When YSc3Al4O12 (space group Pm, No. 6) is calculated with LDA (remark: doubtful: it includes the strain energy of another functional's geometry), the formation enthalpy is -3.68 eV per atom.

When a V_Cu⁰ center in AuCu4 (space group C2/m, No. 12) (30-atom cell) is calculated with PBEsol (remark: doubtful: it relaxed to a cell whose proportions differ from the given one's by over 8%), the DOS within ~0.4 eV of E_F is 0.298 states/eV per atom.